Simulation summary

* NiCdMg3Ca2S7 [Pc]: DFT-HSE06 computed direct gap Eg^dir 2.00 eV
* GaBiO3 [Cmc2_1]: DFT-HSE06 computed direct gap Eg^dir 3.96 eV
* CuF [Cmcm]: r2SCAN+U computed direct gap Eg^dir 1.66 eV
* CuMnVI6 [P-1]: r2SCAN+U+rVV10 computed direct gap Eg^dir 0.31 eV
* Fe3MnBaO7 [C2]: DFT-HSE06 computed direct gap Eg^dir 2.89 eV, volumetric mass density 4.95 g/cm^3, formation energy with respect to competing phases 8 meV per atom
* AlGaZnAs2Se [P3m1]: DFT-HSE06 computed direct gap Eg^dir 1.84 eV, volumetric mass density 4.69 g/cm^3, formation energy with respect to competing phases 21 meV per atom
* Bi2Sr2O7 [Imma]: DFT-HSE06 computed direct gap Eg^dir 1.79 eV
* TiY2O5 [P2_1/c]: DFT-r2SCAN computed direct gap Eg^dir 3.21 eV
* Ga3S4 [Cmcm]: r2SCAN+rVV10 computed direct gap Eg^dir 1.89 eV
* Mn2BaAs2 [I4/mmm]: DFT-HSE06 computed direct gap Eg^dir 1.33 eV
* Rh3ScO6 [Pca2_1]: DFT-r2SCAN computed direct gap Eg^dir 1.08 eV
* Au2PtO5 [P2_1/c]: r2SCAN+rVV10 computed direct gap Eg^dir 0.98 eV
* TiSi2N4 [I-42d]: DFT-HSE06 computed direct gap Eg^dir 3.29 eV
* AlScO3 [R-3]: DFT-HSE06 computed direct gap Eg^dir 6.47 eV
* YMgAuO3 [P3m1]: DFT-r2SCAN computed direct gap Eg^dir 2.64 eV
* YCF7 [I4/mcm]: r2SCAN+rVV10 computed direct gap Eg^dir 7.41 eV